Relaxed structures from a DFT study of these cases:
- an As vacancy with added F near the interface of Al2O3 on Ga-terminated GaAs(001)
- an As vacancy near the interface of Al2O3 on Ga-terminated GaAs(001)

They can include metastable forms and reference structures, such as a clean host or a free molecule. Learned potentials proposed many of the starting structures, and made any amorphous part.

A periodic cell (Al56As47FGa56H2O95), relaxed in HSE06:
257
Lattice="11.3358 0 0 0 11.3358 0 -0.0466 0.1965 31.2178" pbc="T T T"
Ga 8.639 8.72 0.142
O 1.717 4.11 0.215
Ga 2.562 8.857 0.215
Ga 8.14 2.762 0.261
Ga 5.773 5.532 0.332
Ga 0.108 11.282 0.308
Ga 5.231 0.496 0.451
Ga 2.833 2.918 0.941
As 9.777 4.325 1.394
As 1.224 7.192 1.47
As 7.025 7.305 1.499
As 4.063 10.095 1.709
As 9.848 10.09 1.735
As 1.294 1.374 1.916
As 6.909 1.489 1.871
As 4.318 4.468 1.948
Ga 8.405 5.768 2.922
Ga 11.166 2.996 3
Ga 2.635 5.866 3.033
Ga 5.552 8.635 3.013
Ga 11.235 8.56 3.049
Ga 8.387 0.069 3.193
Ga 2.724 0.041 3.301
Ga 5.636 2.99 3.33
As 9.769 1.595 4.518
As 1.255 4.389 4.466
As 9.777 7.161 4.458
As 4.084 7.258 4.476
As 6.924 10 4.546
As 4.127 1.546 4.626
As 7.058 4.466 4.578
As 1.243 9.959 4.589
Ga 11.168 0.125 5.925
Ga 5.499 5.823 5.907
Ga 11.18 5.781 5.922
Ga 8.352 8.564 5.92
Ga 5.535 0.11 6.002
Ga 2.648 2.979 5.952
Ga 8.381 2.98 5.99
Ga 2.684 8.603 5.99
As 9.743 10.03 7.34
As 1.235 1.536 7.371
As 6.927 1.571 7.398
As 4.082 4.402 7.354
As 9.773 4.393 7.402
As 1.237 7.196 7.388
As 6.9 7.206 7.374
As 4.08 10.042 7.399
Ga 2.652 0.124 8.804
Ga 8.336 0.113 8.766
Ga 11.152 2.945 8.799
Ga 5.463 2.973 8.811
Ga 2.667 5.8 8.796
Ga 8.305 5.785 8.799
Ga 5.473 8.611 8.806
Ga 11.138 8.626 8.801
As 4.051 1.536 10.242
As 9.714 1.525 10.217
As 1.232 4.378 10.178
As 9.685 7.221 10.235
As 1.235 10.029 10.236
As 6.9 10.048 10.181
As 6.854 4.42 10.251
As 4.044 7.23 10.255
Ga 11.169 0.138 11.627
Ga 8.252 2.939 11.607
Ga 2.597 2.971 11.621
Ga 11.145 5.784 11.586
Ga 5.473 11.396 11.624
Ga 5.454 5.863 11.723
Ga 2.627 8.626 11.722
Ga 8.206 8.612 11.65
As 3.998 4.381 13.029
As 9.709 4.354 12.967
As 9.724 9.982 13.021
As 1.178 1.589 13.07
As 6.769 1.561 13.075
As 1.172 7.147 13.089
As 4.062 10.069 13.121
As 6.768 7.365 13.216
Ga 8.551 0.383 14.173
Ga 8.289 5.795 14.296
Ga 2.753 0.324 14.466
Ga 11.07 3.001 14.495
Ga 2.558 5.674 14.52
Ga 11.118 8.599 14.509
Ga 5.218 2.916 14.551
Ga 5.233 8.711 14.844
As 6.808 4.432 15.599
As 1.361 10.047 15.663
As 9.729 7.003 15.857
As 9.663 1.515 15.961
As 1.213 4.233 15.986
As 4.098 1.462 16.139
As 3.783 7.071 16.082
Ga 0.087 0.174 17.048
Ga 7.979 2.969 17.046
Ga 5.51 5.706 17.217
Ga 5.624 9.67 17.154
Ga 0.09 5.903 17.355
Ga 2.326 8.65 17.477
Ga 2.39 2.655 17.585
Ga 8.267 7.67 17.615
F 7.567 9.45 17.552
O 0.756 7.643 17.888
H 5.02 4.433 18.062
O 6.716 6.856 18.098
O 1.247 1.167 18.183
O 6.766 2.037 18.151
O 4.797 8.474 18.406
O 5.019 10.927 18.414
O 8.764 3.689 18.527
O 11.197 10.331 18.496
Al 11.062 8.639 18.913
O 2.786 3.872 18.951
O 11.286 5.035 18.966
O 9.47 7.837 19.049
O 2.444 9.867 19.036
Al 5.679 1.013 19.131
Al 1.216 11.232 19.54
Al 4.191 9.693 19.596
Al 7.659 2.499 19.682
Al 10.117 3.846 19.749
Al 5.853 7.571 19.712
Al 4.471 3.99 19.931
O 4.528 2.036 20.138
Al 1.446 4.677 20.127
O 4.95 5.887 20.069
O 7.035 0.724 20.231
O 6.504 3.768 20.275
O 1.948 6.539 20.278
O 9.274 2.295 20.363
O 0.437 3.112 20.401
O 7.363 6.874 20.549
O 6.35 9.264 20.455
O 0.127 8.593 20.638
Al 8.865 7.703 20.759
O 4.23 8.182 20.834
O 11.069 11.277 20.836
O 2.07 0.86 20.912
O 9.13 4.886 20.929
Al 7.335 5.17 20.931
Al 3.555 6.515 20.98
O 4.355 10.691 21.047
O 3.187 4.553 21.239
O 8.879 9.41 21.172
Al 7.418 10.553 21.176
Al 3.788 0.939 21.387
Al 9.873 1.108 21.4
Al 0.662 7.03 21.429
Al 10.546 9.785 21.635
Al 1.061 2.115 21.692
O 0.379 5.272 21.673
O 9.955 7.131 22.106
Al 5.132 9.271 22.074
O 8.629 0.3 22.23
Al 10.08 5.245 22.443
O 6.851 5.241 22.63
O 10.883 1.812 22.668
O 3.593 6.574 22.837
O 6.541 10.352 22.831
O 2.112 2.848 22.88
Al 3 4.452 23.021
O 1.104 7.665 23.028
O 6.09 7.89 23.023
O 4.093 0.861 23.173
O 6.732 2.138 23.261
Al 5.434 6.209 23.334
O 9.089 3.848 23.363
O 3.741 9.381 23.385
O 10.828 9.703 23.366
Al 7.296 3.8 23.569
O 4.662 4.425 23.588
Al 7.712 0.374 23.749
Al 2.704 7.921 23.768
Al 10.715 7.612 23.859
Al 9.916 2.441 24.015
O 10.704 5.819 24.065
Al 7.145 8.931 24.054
O 1.585 0.691 24.222
Al 5.34 1.606 24.179
Al 3.152 10.919 24.228
Al 0.477 10.684 24.486
Al 1.569 2.617 24.601
O 2.089 4.489 24.593
O 8.293 10.21 24.57
O 8.862 7.825 24.696
O 8.805 1.411 24.857
O 1.878 9.684 24.936
O 11.196 3.089 25.007
O 5.3 6.309 25.079
O 6.458 0.536 25.186
O 6.809 4.209 25.198
O 4.627 2.648 25.396
Al 4.998 4.463 25.37
Al 10.904 4.803 25.44
O 2.402 7.204 25.466
Al 9.552 9.406 25.478
O 11.105 8.206 25.575
O 6.131 8.984 25.595
O 4.04 11.416 25.739
O 10.69 10.799 25.83
Al 2.286 5.49 26.036
Al 1.419 8.503 26.187
Al 5.869 7.363 26.324
Al 5.661 10.561 26.308
Al 7.807 1.183 26.408
O 2.032 2.289 26.357
O 9.413 5.144 26.356
Al 3.701 1.704 26.503
Al 8.979 7.133 26.494
Al 7.609 4.596 26.735
O 3.799 4.878 26.661
O 0.664 5.25 26.765
O 7.356 6.537 26.802
O 7.936 2.804 27.058
O 8.93 8.954 27.082
O 6.678 0.18 27.593
O 4.642 7.275 27.589
Al 10.547 11.101 27.557
Al 0.867 2.327 27.749
O 2.097 9.063 27.733
O 9.077 0.695 27.804
O 6.08 4.562 27.836
O 4.8 9.893 27.771
O 0.697 0.589 28.036
O 10.681 3.186 28.002
O 9.944 6.943 27.998
O 4.344 1.675 28.124
Al 10.402 5.203 28.102
Al 4.537 5.574 28.261
Al 9.024 2.683 28.44
Al 3.751 8.583 28.365
O 11.018 9.735 28.544
Al 4.853 11.346 28.72
O 8.643 4.54 28.777
Al 9.673 8.575 28.755
Al 1.434 10.392 28.912
O 1.881 2.882 29.079
O 3.06 5.422 29.12
Al 7.699 11.479 29.191
Al 6.971 4.907 29.313
O 3.04 11.323 29.267
Al 3.15 1.75 29.463
O 0.105 5.386 29.58
O 5.705 6.084 29.747
O 8.408 9.861 29.702
Al 1.724 4.614 29.761
O 8.288 1.87 29.883
O 3.506 8.539 30.044
O 6.001 11.48 30.059
H 10.74 0.993 30.402
O 9.766 7.748 30.47
O 1.184 10.201 30.704
O 6.894 4.261 30.941
O 3.918 2.002 31.009
Ga 10.846 6.282 31.129

A periodic cell (Al56As47FGa56H2O95, charge -1, net moment 1 μB), relaxed in HSE06:
257
Lattice="11.3358 0 0 0 11.3358 0 -0.0466 0.1965 31.2178" pbc="T T T"
Ga 8.664 8.705 0.149
Ga 8.16 2.753 0.246
O 1.736 4.094 0.233
Ga 2.559 8.831 0.218
Ga 5.798 5.505 0.321
Ga 0.128 11.263 0.307
Ga 5.261 0.479 0.477
Ga 2.863 2.913 0.971
As 9.815 4.295 1.367
As 1.258 7.154 1.455
As 7.075 7.267 1.47
As 4.103 10.056 1.684
As 9.9 10.056 1.728
As 1.343 1.334 1.903
As 6.967 1.463 1.857
As 4.375 4.444 1.948
Ga 8.47 5.741 2.908
Ga 11.226 2.97 2.974
Ga 2.699 5.85 3.022
Ga 11.306 8.534 3.044
Ga 5.62 8.609 2.98
Ga 8.455 0.045 3.179
Ga 5.711 2.967 3.324
Ga 2.797 11.348 3.286
As 1.342 4.347 4.423
As 9.866 7.12 4.428
As 4.182 7.228 4.431
As 9.859 1.559 4.478
As 7.012 9.953 4.505
As 4.219 1.503 4.597
As 7.153 4.432 4.552
As 1.34 9.919 4.567
Ga 11.273 0.098 5.892
Ga 2.753 2.948 5.92
Ga 11.293 5.745 5.889
Ga 5.611 5.81 5.875
Ga 8.463 8.535 5.892
Ga 5.647 0.07 5.968
Ga 8.497 2.944 5.958
Ga 2.817 8.574 5.958
As 1.356 1.497 7.322
As 7.071 1.509 7.338
As 9.914 4.338 7.349
As 4.215 4.369 7.287
As 1.393 7.144 7.321
As 7.032 7.172 7.335
As 9.877 9.989 7.291
As 4.223 9.996 7.362
Ga 8.489 0.069 8.741
Ga 5.626 2.943 8.721
Ga 8.457 5.734 8.741
Ga -0.007 8.597 8.727
Ga 2.781 0.077 8.75
Ga 11.297 2.905 8.774
Ga 2.823 5.759 8.753
Ga 5.653 8.6 8.789
As 4.207 1.516 10.109
As 1.41 4.324 10.135
As 9.917 7.149 10.101
As 9.889 1.472 10.181
As 7.051 4.322 10.163
As 4.219 7.184 10.185
As 1.39 9.996 10.19
As 7.095 10.012 10.167
Ga 5.643 0.131 11.527
Ga -0.001 5.746 11.538
Ga 8.552 8.558 11.545
Ga 11.311 0.079 11.635
Ga 2.786 2.894 11.556
Ga 8.428 2.854 11.601
Ga 5.665 5.781 11.589
Ga 2.829 8.6 11.656
As 4.191 4.33 12.919
As 9.954 4.265 12.911
As 7.029 1.447 13.045
As 1.405 1.517 13.042
As 1.364 7.13 13.028
As 7.095 7.225 12.959
As 4.337 10.027 12.973
As 9.881 9.993 13.02
Ga 8.552 5.737 14.206
Ga 2.954 0.128 14.361
Ga 5.565 2.933 14.351
Ga 2.812 5.68 14.411
Ga 0.046 8.679 14.432
Ga 11.243 2.878 14.489
Ga 6.102 9.003 14.505
Ga 8.071 10.948 14.519
As 4.37 7.207 15.493
As 7.098 4.389 15.572
As 9.791 1.267 15.718
As 9.905 7.086 15.788
As 1.685 9.964 15.772
As 4.161 1.632 15.943
As 1.358 4.33 15.94
Ga 8.298 2.788 16.886
Ga 5.659 5.79 16.943
Ga 0.238 0.152 16.976
Ga 3.017 8.215 17.178
F 6.843 10.383 17.193
Ga 5.751 0.457 17.348
Ga 0.231 6.056 17.361
Ga 2.386 2.751 17.574
Ga 8.394 7.489 17.585
O 6.949 1.831 17.914
H 4.93 4.824 17.937
O 1.258 7.65 17.868
O 6.635 7.144 17.956
O 1.292 1.284 18.18
O 8.713 3.679 18.445
O 11.25 10.405 18.459
O 4.253 8.43 18.601
O 4.613 11.277 18.75
O 11.273 5.085 18.917
O 2.819 3.878 19.023
O 9.479 7.614 18.989
Al 0.738 8.926 19.001
Al 7.501 2.472 19.501
Al 5.765 7.645 19.537
O 2.123 10.008 19.49
Al 1.037 0.134 19.6
Al 9.994 3.917 19.684
Al 3.886 9.758 19.767
O 6.336 3.807 20.077
Al 4.342 4.048 20.109
Al 1.348 4.753 20.124
Al 5.155 0.765 20.17
O 4.853 6.05 20.197
O 6.868 0.744 20.316
O 1.825 6.603 20.322
O 9.055 2.367 20.375
O 0.282 3.179 20.357
O 6.023 9.323 20.449
O 7.246 6.938 20.459
Al 8.848 7.635 20.604
O 0.06 8.612 20.627
O 4.333 2.234 20.752
Al 7.166 5.223 20.82
O 10.846 11.34 20.771
O 8.991 4.964 20.869
O 1.804 0.983 21.04
Al 3.422 6.684 21.047
O 3.809 8.428 21.128
O 8.729 9.354 21.063
Al 7.316 10.485 21.176
O 4.206 11.001 21.233
O 3.034 4.661 21.3
Al 9.682 1.16 21.373
Al 0.511 7.059 21.45
Al 10.397 9.801 21.523
Al 0.842 2.284 21.718
O 0.262 5.271 21.677
Al 3.341 1.202 21.851
O 9.889 7.152 22.07
O 8.524 0.238 22.218
Al 4.982 9.295 22.207
Al 9.947 5.27 22.408
O 6.698 5.209 22.537
O 10.716 1.871 22.645
O 6.447 10.326 22.835
O 2.109 2.786 22.868
O 3.508 6.565 22.924
O 5.988 7.886 23.041
Al 2.928 4.515 23.062
O 1.018 7.662 23.055
O 6.636 2.125 23.267
O 8.978 3.873 23.324
Al 5.347 6.204 23.339
O 10.722 9.703 23.285
O 3.943 0.878 23.483
Al 7.19 3.807 23.513
O 4.576 4.391 23.646
O 3.682 9.416 23.586
Al 7.619 0.348 23.742
Al 10.617 7.636 23.828
Al 2.612 7.935 23.803
Al 9.796 2.48 24.022
O 10.587 5.836 24.039
Al 7.085 8.886 24.075
O 1.452 0.695 24.279
Al 5.303 1.638 24.282
Al 0.339 10.67 24.443
Al 3.043 10.902 24.454
Al 1.496 2.584 24.631
O 1.968 4.477 24.587
O 8.203 10.201 24.574
O 8.744 7.825 24.681
O 8.718 1.4 24.833
O 11.118 3.094 24.98
O 1.725 9.696 25.001
O 5.277 6.295 25.09
O 6.383 0.506 25.204
O 6.788 4.222 25.162
Al 4.982 4.468 25.422
Al 10.861 4.821 25.402
O 4.655 2.658 25.533
O 2.3 7.205 25.49
Al 9.441 9.392 25.497
O 10.985 8.186 25.571
O 6.081 8.967 25.622
O 10.576 10.783 25.807
O 3.951 11.396 25.938
Al 2.217 5.487 26.038
Al 1.297 8.484 26.227
O 9.374 5.138 26.33
Al 5.839 7.345 26.343
Al 7.761 1.155 26.407
O 2 2.308 26.379
Al 5.619 10.536 26.364
Al 8.944 7.108 26.492
Al 3.674 1.729 26.6
O 3.727 4.883 26.65
Al 7.588 4.58 26.712
O 0.596 5.252 26.753
O 7.324 6.514 26.816
O 7.898 2.785 27.029
O 8.851 8.918 27.095
Al 10.513 11.089 27.536
O 4.599 7.249 27.586
O 6.661 11.499 27.599
O 2.064 9.034 27.742
O 9.052 0.688 27.784
Al 0.835 2.302 27.776
O 6.022 4.539 27.783
O 4.807 9.851 27.842
O 0.67 0.56 28.011
O 10.652 3.166 27.989
O 9.925 6.925 27.986
Al 10.383 5.185 28.086
O 4.329 1.684 28.211
Al 4.485 5.555 28.259
Al 8.991 2.66 28.412
Al 3.72 8.553 28.376
O 10.99 9.703 28.489
O 8.596 4.52 28.721
Al 9.639 8.555 28.753
Al 4.81 11.324 28.764
Al 1.401 10.362 28.905
O 1.843 2.843 29.112
O 3.002 5.399 29.097
Al 7.678 11.461 29.2
Al 6.924 4.862 29.272
O 2.999 11.303 29.275
Al 3.117 1.724 29.527
O 0.078 5.347 29.573
O 5.66 6.028 29.725
O 8.411 9.851 29.702
Al 1.694 4.584 29.781
O 8.276 1.853 29.86
O 3.493 8.491 30.049
O 5.997 11.458 30.066
H 10.767 0.975 30.392
O 9.777 7.734 30.452
O 1.16 10.149 30.685
O 6.901 4.231 30.904
O 3.932 1.975 31.039
Ga 10.849 6.269 31.128

A periodic cell (Al56As47FGa56H2O95, charge -2), relaxed in HSE06:
257
Lattice="11.3358 0 0 0 11.3358 0 -0.0466 0.1965 31.2178" pbc="T T T"
Ga 8.646 8.695 0.139
O 1.728 4.089 0.209
Ga 2.558 8.825 0.212
Ga 8.144 2.742 0.253
Ga 5.78 5.495 0.317
Ga 0.11 11.25 0.306
Ga 5.24 0.469 0.464
Ga 2.835 2.9 0.96
As 9.787 4.293 1.374
As 1.233 7.156 1.461
As 7.039 7.264 1.474
As 4.073 10.057 1.693
As 9.861 10.051 1.731
As 1.303 1.337 1.905
As 6.928 1.456 1.863
As 4.338 4.438 1.947
Ga 8.422 5.731 2.92
Ga 11.176 2.956 2.997
Ga 2.653 5.835 3.039
Ga 5.57 8.595 2.999
Ga 11.254 8.521 3.056
Ga 8.399 0.027 3.198
Ga 5.654 2.953 3.337
Ga 2.74 11.338 3.295
As 1.278 4.341 4.448
As 9.801 7.111 4.447
As 9.79 1.552 4.499
As 4.117 7.224 4.456
As 6.941 9.942 4.533
As 4.148 1.497 4.614
As 7.088 4.426 4.567
As 1.271 9.916 4.581
Ga 11.187 0.08 5.923
Ga 11.208 5.727 5.925
Ga 5.534 5.792 5.905
Ga 8.378 8.511 5.928
Ga 5.552 0.054 6.004
Ga 2.67 2.928 5.955
Ga 8.415 2.933 5.989
Ga 2.729 8.565 5.989
As 4.125 4.355 7.317
As 9.771 9.98 7.319
As 1.248 1.49 7.358
As 6.977 1.498 7.362
As 9.816 4.329 7.395
As 1.287 7.143 7.353
As 6.942 7.147 7.38
As 4.106 9.997 7.409
Ga 2.637 0.066 8.823
Ga 5.519 2.913 8.762
Ga 11.175 2.878 8.837
Ga 2.711 5.744 8.779
Ga 8.353 5.706 8.824
Ga 5.543 8.587 8.823
Ga 11.194 8.577 8.773
Ga 8.373 11.39 8.788
As 4.076 1.516 10.155
As 1.285 4.323 10.165
As 6.945 4.255 10.233
As 4.096 7.174 10.202
As 9.778 7.162 10.18
As 6.97 10.001 10.209
As 9.762 1.437 10.251
As 1.195 10 10.252
Ga 5.498 0.107 11.57
Ga 2.65 2.903 11.61
Ga 5.533 5.743 11.596
Ga 11.206 5.733 11.59
Ga 2.642 8.575 11.65
Ga 8.302 2.77 11.733
Ga 8.438 8.613 11.659
Ga 11.08 11.352 11.802
As 9.828 4.254 12.968
As 4.047 4.374 12.958
As 6.95 7.18 12.956
As 4.112 10.017 12.955
As 1.266 1.513 13.065
As 1.22 7.146 13.064
As 6.815 1.37 13.175
As 9.553 10.057 13.279
Ga 8.41 5.729 14.26
Ga 2.802 0.151 14.422
Ga 5.37 2.946 14.4
Ga 5.722 8.789 14.409
Ga 2.749 5.794 14.464
Ga 11.182 8.664 14.471
Ga 11.167 2.899 14.55
Ga 7.178 10.856 14.997
As 6.951 4.382 15.6
As 9.7 1.313 15.719
As 9.824 7.018 15.819
As 4.132 7.315 15.781
As 1.494 9.982 15.779
As 1.345 4.326 15.932
As 4.048 1.618 15.996
Ga 8.294 2.869 16.9
Ga 0.121 0.229 16.995
Ga 5.635 5.856 17.007
Ga 6.034 0.46 17.053
Ga 0.195 5.976 17.323
Ga 8.372 7.868 17.516
Ga 2.364 2.727 17.571
Ga 2.733 8.56 17.554
F 7.996 9.627 17.556
O 1.005 7.652 17.898
O 6.958 1.895 17.96
O 6.736 7.113 17.963
H 4.976 4.85 18.059
O 1.271 1.256 18.193
O 8.773 3.703 18.476
O 11.237 10.375 18.471
O 5.013 11.131 18.53
O 4.376 8.332 18.628
Al 11.243 8.668 18.847
O -0.018 5.075 18.939
O 2.837 3.886 18.987
O 9.648 7.811 18.968
O 2.429 10.025 19.145
Al 7.612 2.504 19.514
Al 5.893 7.615 19.517
Al 1.196 11.29 19.505
Al 10.087 3.9 19.698
Al 4.113 9.738 19.688
Al 5.357 0.767 19.906
Al 4.436 4.041 20.018
O 6.444 3.82 20.107
Al 1.445 4.737 20.11
O 7.029 0.743 20.317
O 5.016 6.083 20.256
O 1.948 6.582 20.292
O 9.17 2.368 20.379
O 0.385 3.173 20.387
O 7.418 6.937 20.414
O 4.448 2.191 20.525
O 6.145 9.272 20.459
Al 8.974 7.665 20.619
O 0.131 8.637 20.635
Al 7.27 5.237 20.821
O 10.971 11.325 20.791
O 9.1 4.96 20.884
O 1.944 0.883 20.992
Al 3.54 6.72 21.007
O 4.415 11.016 21.043
O 3.868 8.471 21.132
O 8.83 9.369 21.088
Al 7.41 10.494 21.169
O 3.168 4.633 21.252
Al 9.788 1.144 21.359
Al 0.662 7.081 21.42
Al 10.489 9.825 21.572
Al 3.543 1.12 21.659
Al 0.96 2.181 21.675
O 0.377 5.31 21.676
O 9.974 7.163 22.079
O 8.636 0.237 22.237
Al 5.097 9.271 22.172
Al 10.061 5.282 22.399
O 6.809 5.232 22.545
O 10.819 1.841 22.646
O 2.145 2.812 22.839
O 6.535 10.328 22.825
O 3.589 6.576 22.888
Al 2.995 4.494 23.004
O 1.113 7.695 23.035
O 6.076 7.883 23.033
O 6.72 2.137 23.252
O 9.071 3.877 23.334
Al 5.419 6.198 23.302
O 10.792 9.703 23.326
O 4.035 0.873 23.355
Al 7.28 3.818 23.508
O 4.649 4.397 23.6
O 3.777 9.439 23.553
Al 7.697 0.358 23.734
Al 10.718 7.644 23.812
Al 2.717 7.946 23.765
Al 9.88 2.467 23.999
O 10.675 5.85 24.042
Al 7.16 8.892 24.072
Al 5.357 1.641 24.225
O 1.536 0.711 24.26
Al 3.116 10.93 24.378
Al 0.422 10.694 24.456
Al 1.56 2.611 24.587
O 2.058 4.484 24.559
O 8.267 10.214 24.586
O 8.804 7.832 24.685
O 8.787 1.414 24.836
O 11.183 3.1 24.977
O 1.813 9.717 24.977
O 5.319 6.3 25.062
O 6.439 0.522 25.183
O 6.832 4.223 25.154
Al 5.018 4.473 25.375
Al 10.897 4.819 25.399
O 4.682 2.661 25.471
O 2.38 7.217 25.462
Al 9.523 9.398 25.479
O 11.063 8.199 25.558
O 6.131 8.974 25.609
O 10.65 10.795 25.813
O 4.013 11.423 25.871
Al 2.271 5.495 26.003
Al 1.378 8.498 26.188
O 9.412 5.14 26.331
Al 5.87 7.35 26.319
Al 5.658 10.549 26.33
Al 7.804 1.168 26.392
O 2.041 2.317 26.355
Al 8.976 7.123 26.48
Al 3.713 1.742 26.557
O 3.781 4.887 26.632
Al 7.617 4.587 26.706
O 0.652 5.254 26.735
O 7.357 6.524 26.803
O 7.929 2.793 27.033
O 8.912 8.936 27.081
Al 10.543 11.095 27.54
O 6.681 0.175 27.587
O 4.635 7.26 27.575
Al 0.866 2.315 27.74
O 2.092 9.046 27.727
O 9.077 0.691 27.784
O 6.064 4.547 27.788
O 4.823 9.867 27.805
O 0.698 0.575 28.009
O 10.678 3.174 27.98
O 9.952 6.932 27.977
Al 10.406 5.192 28.077
O 4.35 1.692 28.177
Al 4.521 5.559 28.242
Al 9.018 2.667 28.417
Al 3.748 8.565 28.361
O 11.015 9.72 28.513
O 8.63 4.527 28.737
Al 9.668 8.562 28.747
Al 4.839 11.338 28.731
Al 1.428 10.372 28.9
O 1.867 2.856 29.083
O 3.043 5.396 29.092
Al 7.694 11.466 29.19
Al 6.954 4.872 29.278
O 3.028 11.309 29.254
Al 3.136 1.732 29.494
O 0.101 5.361 29.562
O 5.686 6.04 29.723
O 8.413 9.851 29.692
Al 1.717 4.592 29.759
O 8.287 1.855 29.86
O 3.496 8.502 30.035
O 6.002 11.463 30.055
H 10.745 0.95 30.385
O 9.771 7.73 30.448
O 1.181 10.167 30.685
O 6.891 4.223 30.903
O 3.917 1.972 31.027
Ga 10.847 6.259 31.124
